Calculations on the Nb(CH3)2Cl3···Al(CH3)Cl2 product complex formed by gas-phase ligand exchange between Nb(CH3)3Cl2 and AlCl3 (total electron spin 0) with ωB97X-D3(BJ) yield an Al-C internuclear distance for the bond formed in going from reactants to products of 1.93 angstrom and a Mayer bond index of the Al-C bond that the reaction creates of 1.14.
Calculations on the reaction H* + H* → H2(g) (recombinative desorption) at the two atoms of one dimer (Ge-H and Ge-H) on H-covered Si(001)-2×1, with its top three layers of Ge (2.36 nm² slab cell) with rev-vdW-DF2//r²SCAN+rVV10 (remark: not checked against measurements; other bonds change too; the surface rearranged as it relaxed) yield a reaction energy including product desorption of 0.96 eV, a reaction energy with products still adsorbed of 0.90 eV and an energy of desorption of the gaseous product of 0.06 eV.
With HSE06 at r²SCAN's lattice, we obtain for hydrogen at an interstitial site paired with a nitrogen vacancy defect in beta-Si3N4 (Cs-symmetric defect, net charge +2) an average H–Si bond length over 2 bonds to the defect H of 1.767 angstrom.
Calculations on the gas-phase dissociation PH2(OEt) → PH2 + OEt with r²SCAN-D4//ωB97X-D3(BJ) (remark: not checked against measurements; a structure keeps a stray imaginary mode) yield a D_0 of 3.05 eV.
Calculations on Si randomly substituted for Ni in NiSi2 in Fm-3m (2.9 defects per 100 lattice sites, i.e. 9% of the Ni sublattice) with GGA-PBEsol yield a density of states at the Fermi level of 0.32 states/(eV atom).
Calculations on polar orthorhombic (Pca21) HfO2 ((111) film at +1% biaxial strain, uniform polarization reversal with oxygen crossing the cation planes, through Pbcm) with GGA-PBEsol (remark: the same calculation in r2SCAN+rVV10 missed its lab check; real films switch at far lower fields) yield a homogeneous-switching coercive field from the path's steepest slope, forward of 18.4 MV/cm and an E_c (intrinsic, max. path slope, backward) of 18.3 MV/cm.
With r²SCAN, we obtain for an O atom (bonded to 2 Ga and 1 Zn; 3.08 Å from the defect) at an O vacancy holding one H (charge +1; as H on metal; the missing O was bonded to 1 Ga and 3 Zn; nearest metals Ga at 1.7 Å, Zn at 2.1 Å, Zn at 2.4 Å, Zn at 2.8 Å and Zn at 3.3 Å) in amorphous phase of In-Ga-Zn-O with 1:3:6 cation stoichiometry (remark: such values missed their lab check; a learned potential made the glass) a ¹⁷O quadrupolar coupling constant C_Q of 5.38 MHz and an EFG tensor asymmetry of 0.74.
With ωB97X-D3(BJ), we obtain for gaseous SiHClBr2⁺ (doublet, cation of: dibromochlorosilane) a distance between Si and H of 1.460 angstrom, a distance between Si and Cl of 1.970 angstrom, a Si(center)–Br(ligand) distance of 2.239 angstrom, an angle Br-Si-Br of 80 degrees, an angle Br-Si-Cl of 114 degrees and an angle Br-Si-H of 113 degrees.
With PBEsol (partly with r²SCAN force constants) + T-matrix and Boltzmann transport, we obtain for chlorine at an interstitial site in diamond cubic Si in Fd-3m (+1 charge state, 1 × 10²⁰ defects per cm³, excluding phonon scattering by free carriers) (remark: the same calculation in r2SCAN missed its lab check on dopants that give free carriers; from a small supercell, whose images affect the defect strongly; rough, as an atom is too loosely held to be harmonic) a mean phonon-defect scattering rate τ⁻¹ at a frequency of 1 THz of 0.095 ns⁻¹, a mean phonon-defect scattering rate τ⁻¹ at a frequency of 1.5 THz of 77 ns⁻¹, a mean phonon-defect scattering rate τ⁻¹ at a frequency of 2 THz of 2.5 ns⁻¹, a mean phonon-defect scattering rate τ⁻¹ at a frequency of 3 THz of 68 ns⁻¹, a mean phonon-defect scattering rate τ⁻¹ at a frequency of 4 THz of 91 ns⁻¹ and a mean phonon-defect scattering rate τ⁻¹ at a frequency of 6 THz of 71 ns⁻¹.
With HSE06 ΔSCF on r²SCAN+rVV10 geometries, we obtain for an O atom (in Cl3H3HfO4Ta; bonded to H, Ta and Hf) of the adsorbed product of the step Ta-O-H* + HfCl4 → Ta-O-HfCl3* + HCl (earlier: TaCl5 binds at O-H and loses Cl as HCl, then H2O replaces the grafted group's Cl with OH, releasing HCl (four times)) on α-cristobalite SiO2(101) with 4.9 Q³ silanols/nm² (surface coverage 0.61 nm⁻²) (remark: not checked against measurements; the product may have lower forms) a shift in O 1s core ionisation energy relative to oxygen attached to 2 H in H2O gas of -1.61 eV.
Calculations on the gas-phase oxidative addition of SiH2Cl2 to Rh(CH2CHCH2)(CO)2 to form Rh(CH2CHCH2)(SiH2Cl)Cl(CO)2 with r²SCAN-D4//ωB97X-D3(BJ) (remark: the same calculation in ωB97M-V missed its lab check on activation energies) yield an enthalpy barrier at 298 K with respect to the free reactants on the singlet potential energy surface of 58.1 kJ/mol.
Calculations on Er-substituted AlN in the layered hexagonal phase, kept flat, with Er at 4.17% cation-site occupancy (zero external stress, random alloy modelled by one Al46Er2N48 SQS) with r²SCAN (remark: not checked against measurements) yield a unit-cell parameter a of 3.321 angstrom and a unit-cell edge c of 4.193 angstrom.
With PBEsol + Landauer transport, we obtain for the bcc Mo(110) / about 10 Å of melt-quenched MoO2 / bcc Mo(110) junction (the lowest in energy of 3 small samples, listed from the bottom up, close-packed rows parallel) (remark: the same calculation in r2SCAN missed its lab check on sharp joins of pure metals; a learned potential made the glass; the film has reacted with the leads; its magnetic state is unsure) an AR_↑ of 13.5 fΩ m² and a specific resistance of the spin-down channel of 17.1 fΩ m².
Calculations on the first transition state in the aqueous cleavage of the Si-N bond of Si(NHSiH3)(OSiH3)(OH)-NHSiH3 (a cluster model of silicon oxynitride) by water (3 further explicit waters, in pure water, associative path; at this point: Si-O forms and 2 H transfers) with B3LYP-D4/C-PCM yield a Si-N bond distance (bond to the leaving group) of 1.773 angstrom, an imag. freq. (abs. value) of 694 cm-1, an incipient Si–O bond length of 1.831 angstrom and a bond angle between the attacking and departing groups of 88 degrees.
Calculations on the gas-phase dissociative electron attachment e⁻ + AlMe3(AsH3) → AlMe2(AsH3)⁻ + CH3 with r²SCAN-D4//ωB97X-D3(BJ) (remark: not checked against measurements) yield a thermochemical reaction threshold ΔE(0 K) of 2.56 eV.
Calculations on aluminum-site iron in alpha-Al2O3 in R-3c (charge -1, spin 2, about C1 symmetry, nucleus: Al with 6 O at 1.86 to 1.99 Å, 3.44 Å from the atom with the most spin) with HSE (remark: the isotropic part lacks core polarization) yield a ²⁷Al isotropic hyperfine coupling constant of 1.65 MHz and a ²⁷Al dipolar hyperfine coupling b (A_∥ = a_iso + 2b) of 0.56 MHz.
With a collision-limit estimate on r²SCAN-D4//PBE0-D3(BJ), we obtain for the gas-phase reaction VCl3(NiPr2) → VCl3 + NiPr2 (remark: not checked against measurements) a log10 of the upper-bound first-order rate constant (s⁻¹) in the high-pressure limit at 200 °C of -11.2, a log10 of the upper-bound first-order rate constant (s⁻¹) in the high-pressure limit at 300 °C of -5.7 and a log10 of the upper-bound first-order rate constant (s⁻¹) in the high-pressure limit at 400 °C of -1.9.
Calculations on δ′-Al3Li in Pm-3m with r²SCAN (remark: not checked against measurements) yield a ballistic-limit conductance per cross-sectional area, current crossing the (001) plane of 0.916 ×10¹⁵ S/m², a ballistic-limit conductance per cross-sectional area, current crossing the (110) plane of 0.924 ×10¹⁵ S/m², a ballistic-limit conductance per cross-sectional area, current crossing the (111) plane of 0.900 ×10¹⁵ S/m² and a mean ballistic G/A, averaged over all planes of 0.918 ×10¹⁵ S/m².
Calculations on the reaction Mo(MeCp)(CO)2(NO) → O* + C8H7MoNO2* (Mo(MeCp)(CO)2(NO) = dicarbonyl(methylcyclopentadienyl)(nitrosyl)molybdenum) on clean Cu(111) surface (A = 0.88 nm², P = 10 Pa) with transition-state theory on r²SCAN+rVV10 (remark: this method missed its lab check on sticking probabilities; with estimated vibrations) yield a log10 of the net turnover frequency in s⁻¹ at 150 °C, neglecting competing reactions of 4.0, a log10 of the net turnover frequency in s⁻¹ at 250 °C, neglecting competing reactions of 3.5, a log10 of the net turnover frequency in s⁻¹ at 350 °C, neglecting competing reactions of 2.7 and a log10 of the net turnover frequency in s⁻¹ at 450 °C, neglecting competing reactions of 2.0.
Calculations on the ligand substitution [Ru(H2O)6]³⁺ + C6H12NO4⁻ → [Ru(C6H12NO4)(H2O)2]²⁺ + 4 H2O in water (ligand, in any protonation state: bicinate) with r²SCAN-D4/SMD//B3LYP-D4 with 12 explicit outer waters (remark: the same calculation in ωB97M-V/SMD missed its lab check; the method's mean absolute error on like measurements is 1.9 log units) yield a log10 K_assoc at T = 25 °C of 19.6.
Calculations on an As atom (bonded to 4 Ga at 2.45 to 2.46 Å; 9.4 Å into the GaAs from the interface) in a stack of Al2O3 on GaAs(001) (As-term.) with HSE (remark: one small model of the interface) yield a q_As (IAO, ground state) of -0.08 e.
With LAK on r²SCAN geometries, we obtain for an In atom (bonded to 5 O; 2.90 Å from the defect) at interstitial H (charge +1; as a hydroxyl; nearest metals Zn at 2.4 Å, Zn at 2.5 Å, Zn at 2.5 Å, Zn at 2.5 Å and In at 2.6 Å) in amorphous indium-zinc oxide (1:3 In:Zn) (remark: such values missed their lab check, which had only other elements; a learned potential made the glass; the sign means little, as η is near 1) a ¹¹⁵In NMR quadrupolar coupling parameter C_Q of -207 MHz.
Calculations on the gas-phase reaction Bi(NHMe)3 → BiH(NHMe)2 + HN=CH2 with PBE0-D3(BJ) yield an absolute wavenumber of the transition state's imaginary normal mode of 731 cm-1, a transition-state C-H bond length (bond being broken) of 1.451 angstrom, a transition-state Bi-N bond length (bond being broken) of 2.709 angstrom and a Bi-H distance of the forming bond at the TS of 2.018 angstrom.
With PBEsol + Kubo-Greenwood, we obtain for Ir65N35 as a non-crystalline solid (melt-quench model, fixed atomic positions) (remark: the same calculation in r2SCAN missed its lab check on glasses; some light atoms bonded to each other; partly a metal with trapped N2 molecules; its elements have begun to separate, so it may depend on the cell's size; not fully relaxed; a learned potential made the glass) a zero-temperature resistivity of 161 micro-ohm cm.
Calculations on gaseous SeHPh with PBE0-D3(BJ) yield a molecular dipole of 0.93 D, a HOMO energy, E_HOMO of -6.25 eV, a calculated HOMO–LUMO gap of 5.75 eV, a zero-point vibrational energy of 258.1 kJ/mol, a S⦵(298 K) of 347 J/(mol K) and a harmonic frequency of the strongest IR band of 753 cm-1.
With PBE0-D3(BJ), we obtain for the gas-phase reaction Mn(dmae)2 → Mn(dmae) + dmae (dmae: 2-dimethylaminoethoxo) (remark: not checked against measurements; the functionals disagree widely) a BDE at 298 K of 400.1 kJ/mol and a reaction entropy at a temperature of 298 K and a pressure of 1 bar of 210 J/(mol K).
Calculations on gaseous Mo(cod) (name: (1,5-cyclooctadiene)molybdenum) with binary-encounter-Bethe (BEB) theory on Hartree-Fock orbitals with an ωB97M-V threshold (remark: not checked against measurements; Hartree-Fock's electronic state may differ from DFT's) yield an electron-impact total ionization cross section (TICS) at 50 eV of 25.9 Å², an electron-impact total ionization cross section (TICS) at 70 eV of 26.9 Å², an electron-impact total ionization cross section (TICS) at 100 eV of 25.9 Å², an electron-impact total ionization cross section (TICS) at 200 eV of 20.3 Å², an electron-impact total ionization cross section (TICS) at 500 eV of 11.8 Å² and an electron-impact total ionization cross section (TICS) at 1000 eV of 7.11 Å².
Calculations on N_O in amorphous In-Ga-Zn-O (In:Ga:Zn = 1:2:1) (O site originally coordinated by two Zn at 1.87 and 1.91 Å and one In at 1.99 Å) with r²SCAN (remark: a learned potential made the glass; not checked against measurements, and a related check on crystals missed; one site in one model) yield a reaction energy ΔE for V_O (charge 0) + ½N2 → filled site (charge -1) with E_F at the conduction band minimum (negative if favourable) of 0.43 eV and a reaction energy ΔE for V_O (charge +2) + ½N2 → filled site (charge -1) with E_F at the conduction band minimum (negative if favourable) of -0.20 eV.
Calculations on WS2 (4 layers, AbA CaC AbA BcB polytype) (sites labeled bottom to top, uppercase for anions and lowercase for cations) with HSE06 on r²SCAN+rVV10 geometries (remark: not checked against measurements) yield a Γ-point valence band edge referenced to the upper vacuum level of -5.612 eV, a layer-projected weight of the valence band maximum (VBM) on layer 1 from the bottom of 8 %, a layer-projected weight of the valence band maximum (VBM) on layer 2 from the bottom of 33 %, a layer-projected weight of the valence band maximum (VBM) on layer 3 from the bottom of 44 %, a layer-projected weight of the valence band maximum (VBM) on layer 4 from the bottom of 15 % and an energy of the conduction band bottom at K with the top-side vacuum level set to zero of -3.902 eV.
With optB88-vdW//r²SCAN+rVV10, we obtain for the reaction [S]* + Ru(EtCp)2 → EtCp* + [S]Ru(EtCp)* (Ru(EtCp)2 = bis(ethylcyclopentadienyl)ruthenium) at a full inhibitor layer of butanethiol (bound by BuSH → C4H9* + S* + ½ H2; 2.7 per nm²) on bare W(110) (1.48 nm² cell) (remark: not checked against measurements; a product has no bond to the surface, and might desorb) a reaction energy before product desorption, relative to the separated reactants of 1.13 eV.
With HSE06 on r²SCAN geometries, we obtain for an O atom (bonded to 1 In, 1 Ga and 2 Zn at 1.90 to 2.16 Å) in amorphous phase of In-Ga-Zn-O with 1:3:2 cation stoichiometry (quenched sample no. 5, free of defects) (remark: such values missed their lab check; a learned potential made the glass) a ¹⁷O quadrupolar coupling constant C_Q of 3.13 MHz.
With optB88-vdW//rev-vdW-DF2, we obtain for the elementary step SiH3CH3* → SiH2CH3* + H* over the silicon-terminated (021) facet of C49-phase TiSi2 (axis convention a < c < b) (remark: not checked against measurements) a reaction energy relative to isolated adsorbed species, without coadsorbate interactions of -1.06 eV.